Calculations on Sr2Au6Si3 (space group R-3c) (spin polarisation off) with r²SCAN yield a density of 11.04 g/cm^3, an atomization energy per atom of 3.91 eV/atom and a total DOS at the Fermi energy of 0.41 per eV per atom.
With r²SCAN, we obtain for Mn6Si2B (space group P-62m) (spin polarisation off) a density of 7.23 g/cm^3, an atomization energy per atom of 3.81 eV/atom and a total DOS at the Fermi energy of 1.682 per eV per atom.
Calculations on Nb6GeC3 (space group P21/m) with r²SCAN yield a density of 7.76 g/cm^3, an energy relative to competing phases of 130 meV per atom, an atomization energy per atom of 7.04 eV/atom and a total DOS at the Fermi energy of 0.44 per eV per atom.
With r²SCAN, we obtain for Sb2AsS2 (space group C2/m) a density of 4.98 g/cm^3, an energy relative to competing phases of -5 meV per atom and an atomization energy per atom of 2.98 eV/atom. When it is measured, the density is 5.21 g/cm³ (pääkkönenite, X-ray density).
With r²SCAN, we obtain for CrB-type YGe a density of 5.90 g/cm^3, an energy relative to competing phases of -36 meV per atom, an atomization energy per atom of 4.98 eV/atom and a total DOS at the Fermi energy of 0.44 per eV per atom.
With r2SCAN+rVV10, we obtain for ThMnAl (space group Imma) a density of 8.41 g/cm^3, an energy relative to competing phases of -20 meV per atom, an atomization energy per atom of 4.80 eV/atom and a total DOS at the Fermi energy of 0.86 per eV per atom.
With r²SCAN, we obtain for monoclinic ScOF (space group P21/c) a density of 3.87 g/cm^3, an energy relative to competing phases of -28 meV per atom and an atomization energy per atom of 6.66 eV/atom.
Calculations on Nb3Te4 (space group P63/m) with r²SCAN yield a density of 7.07 g/cm^3, an energy relative to competing phases of -41 meV per atom, an atomization energy per atom of 4.61 eV/atom and a total DOS at the Fermi energy of 0.48 per eV per atom.